First-principles data

Pb2CuFeO3S (P4/nmm) was studied in hybrid DFT (HSE06), where its net magnetic moment μ equals 0.6 μB/atom.

Cu2MoBr6 (R-3) was studied in SOGGA, where its net magnetic moment μ equals 0.2 μB/atom.

In experiments on MnSe2 (P-3m1), the saturation moment per atom is 1.3 μB (monolayer, film, approximate, MBE-grown on GaSe-seeded GaAs). manganese diselenide (P-3m1) was studied in rev-vdW-DF2, where its net magnetic moment μ equals 0.9 μB/atom.

NpRh2Ge2 (I4/mmm) (under biaxial strain of +1% in the (110) plane) was studied in AM05, where its net magnetic moment μ equals 0.8 μB/atom.

FeBiO4 (I4_1/a) (pressure: 3 GPa) was studied in DFT (LDA), where its net magnetic moment μ equals 0.5 μB/atom.

Within DFT-PBEsol, FeSnPb (Ima2) (in the RuSnPb lattice) is found to have a net magnetic moment μ of 0.6 μB/atom.

Within LDA (VWN), NpAl3 (Pm-3m) (+3% uniaxial deformation along [110]) (remark: not the ground state) is found to have a net magnetic moment μ of 1.0 μB/atom.

Sc3Ag3VTe8 (R-3m) (pressure: 1.5 GPa) was studied in DFT-PBEsol, where its net magnetic moment μ equals 0.1 μB/atom.

rock-salt neptunium monophosphide was studied in PBEsol+SOC, where its net magnetic moment μ equals 1.5 μB/atom.

Within hybrid DFT (HSE06), LaFe2CoC (P4/mmm) (remark: doubtful: the cell isn't fully relaxed) is found to have a net magnetic moment μ of 1.3 μB/atom.

Within DFT (r2SCAN), Ta2Mo5Co (Pmmm) is found to have a net magnetic moment μ of 0.2 μB/atom.

MnPd4In5 (P4/mmm) was studied in DFT (r2SCAN), where its net magnetic moment μ equals 0.4 μB/atom.

Within DFT-PBEsol, VInSbF6 (P3) (uud state) is found to have a net magnetic moment μ of 0.1 μB/atom.

Ti2NbMoSe8 (Cm) (under biaxial strain of +1.5% in the (100) plane) was studied in rVV10, where its net magnetic moment μ equals 0.1 μB/atom.

Mg2MoInO6 (R3) (under biaxial strain of +2% in the (0001) plane) was studied in PBEsol+SOC, where its net magnetic moment μ equals 0.1 μB/atom.

Experimentally, unstrained Ni (fcc, Fm-3m) has a saturation moment per atom of 0.61 μB. Within WC, hexagonal close-packed nickel (-1.5% uniaxial deformation along [0001]) is found to have a net magnetic moment μ of 0.6 μB/atom.

manganese selenate (Cmcm) (-2.25% biaxial (001) strain at constant perpendicular cell length) was studied in DFT (r2SCAN), where its net magnetic moment μ equals 0.8 μB/atom.

1T-manganese ditelluride (P-3m1) was studied in r2SCAN+rVV10, where its net magnetic moment μ equals 1.1 μB/atom.

Co2PtSiGe (Amm2) (at 2 GPa) was studied in DFT (r2SCAN), where its net magnetic moment μ equals 0.0 μB/atom.

FeTi2Si2 (P4/mbm) was studied in DFT (r2SCAN), where its net magnetic moment μ equals 0.4 μB/atom.

RuCo3Ag (R3m) (pressure: 8 GPa) was studied in rSCAN, where its net magnetic moment μ equals 1.3 μB/atom.

MnFeCo3Ni3 (P4mm) was studied in SCAN, where its net magnetic moment μ equals 1.7 μB/atom.

FeMn2PtNi4 (Pmmm) was studied in hybrid DFT (HSE06) (remark: not the ground state; doubtful: it relaxed to a cell whose proportions differ from the given one's by over 8%), where its net magnetic moment μ equals 1.8 μB/atom.

Within DFT (r2SCAN), Li14Mn2O9 (P-3) (under biaxial strain of +3% in the (0001) plane) is found to have a net magnetic moment μ of 0.4 μB/atom.

Cr2NiAg (P4/mmm) (in the Cr2NiCu lattice) was studied in DFT (LDA), where its net magnetic moment μ equals 0.0 μB/atom.

Within r2SCAN+D3(BJ), ErSeBr (Pmmn) (in the ErSeI lattice) is found to have a net magnetic moment μ of 1.0 μB/atom.

ScNbMnFe (P-43m) was studied in DFT-PBEsol, where its net magnetic moment μ equals 0.1 μB/atom.

Within DFT (r2SCAN), Nb3WCo8Al4 (Pm-3m) is found to have a net magnetic moment μ of 0.6 μB/atom.

Sc3Ag3CrSe8 (R-3m) was studied in DFT (r2SCAN), where its net magnetic moment μ equals 0.2 μB/atom.

Within DFT-PBEsol, Ni6PdCo (P4/mmm) is found to have a net magnetic moment μ of 0.7 μB/atom.

Within DFT (r2SCAN), Cs2RuF6 (Fm-3m) is found to have a net magnetic moment μ of 0.2 μB/atom.

Within DFT (r2SCAN), MnAg2 (C2/m) is found to have a net magnetic moment μ of 0.0 μB/atom.